First-principles data

We ran AM05 on monoclinic NbTaBi₂O₈ in C2 (remark: doubtful: it includes the strain energy of another functional's geometry) and found that its energy of mixing from BiNbO4 and BiTaO4 in the C2/c structure is 0.758 meV/atom.